Me-amd adsorbed on Al-terminated θ-CuAl2(001), Me-amd: N,N'-dimethylacetamidinate by r2SCAN+rVV10//rev-vdW-DF2 (remark: the same calculation in rev-vdW-DF2 missed its lab check) → E_form (ref. CH4(g), NH3(g), H2(g)) 2.89 eV
clean (-111) facet of monoclinic HfO2, reaction HfCl4 → HfCl3* + Cl* (dissociative adsorption), in-plane supercell area 1.31 nm² by RPBE//r2SCAN+rVV10 (remark: r2SCAN+rVV10 missed its lab check on barriers; a lower path may exist) → transition-state energy relative to the adsorbed state 0.57 eV, ΔE_TS with reactants at infinite separation as reference -0.46 eV, energy barrier of the reverse step 0.42 eV